With r2SCAN on r2SCAN+rVV10 geometries, we obtain for an unsupported 6-cation-layer ZrO2 (001) slab cleaved from the monoclinic P21/c phase (2×1 cell, bare, doped with 1 N for O and 1 F for O per 54 Å² cell, dopants in the second cation layer) (remark: not checked against measurements) a solution energy (taking up HF and NH3 and giving off H2O) of 1.766 eV per N and a change on doping in the vacuum-level step (face near the dopants minus far face) of -0.01 eV.